With r²SCAN, we obtain for AgAlO₂ (#194) (-1% equibiaxial strain in (0001)) an E_strain of 3.010 meV per atom and an average in-plane stress (tensile positive) of -4.138 GPa.
Calculations on MgAl2SnO6 (R3) (+0.5% biaxial strain in the (0001) plane) with LDA yield an E_strain of 0.704 meV per atom and an average in-plane stress (tensile positive) of 2.360 GPa.